We ran PBE on SnSi7 (space group R3m) (+2% biaxial strain in the (0001) plane) and found that its lattice parameter a is 4.043 Å, its lattice constant c is 38.73 Å, its mass density is 2.865 g/cm^3, its mean nearest-neighbor separation is 2.398 Å, its shortest Si–neighbor distance in the first coordination shell is 2.356 Å and its longest Si–neighbour distance in the first coordination sphere is 2.621 Å.